formula & symmetry & functional & remark & magnetization M [Bohr magnetons per atom] \\
\hline
Ni$_4$GeAs & Pnma & r²SCAN & - & 0.0 \\
BaHf(BO$_3$)$_2$ & R$\bar{3}$c & PBE0 & - & 0.0 \\
BaSc$_2$O$_4$ & Fd$\bar{3}$m & GGA-PBEsol & - & 0.0 \\
Mg2VSe4F & C2/m & r2SCAN+rVV10 & the magnetic order is undecided & 0.0 \\
YNb$_3$C$_3$ & Pm$\bar{3}$m & r²SCAN & the magnetic order is undecided & 0.1 \\
Ga$_3$S$_7$ & P2$_1$ & r2SCAN+rVV10 & - & 0.0 \\
BaPt$_2$O$_5$ & P$\bar{6}$m2 & r²SCAN & - & 0.0 \\
AgGeF$_3$ & Pnma & r²SCAN & - & 0.0 \\
BaV$_3$NS$_4$ & Pmmn & r²SCAN & - & 0.0 \\
MgGeBi$_2$ & P$\bar{1}$ & r2SCAN+rVV10 & - & 0.0 \\
KSrV2O5F & P4/mmm & r²SCAN & - & 0.0 \\
YSi2N3 & Pba2 & r²SCAN & - & 0.0 \\
KBi2VO6 & Cc & r2SCAN+rVV10 & - & 0.0 \\
Mo$_9$Si & C2/m & r²SCAN & - & 0.0 \\
MoB2O6 & Cm & r²SCAN & - & 0.0 \\
MgNiAl$_5$ & Pmmn & r²SCAN & - & 0.0 \\
ZrSnS$_4$ & C2/m & r2SCAN+rVV10 & - & 0.0 \\
MgHfPt$_2$Sb$_2$ & P$\bar{4}$m2 & r2SCAN+rVV10 & - & 0.0 \\
Hf$_2$Mn$_3$Fe & R$\bar{3}$m & r²SCAN & - & 0.0 \\
HfInGa$_2$ & I$\bar{4}$m2 & r²SCAN & - & 0.0 \\
Mn$_3$CoSb$_5$ & P6$_3$/mmc & r2SCAN+rVV10 & - & 0.1 \\
CsIn$_4$Bi$_3$ & R$\bar{3}$c & r2SCAN+rVV10 & - & 0.0 \\
In3C2F & P1 & r²SCAN & - & 0.0 \\
V$_7$Co$_5$H$_{10}$ & P4/mmm & r²SCAN & - & 0.5 \\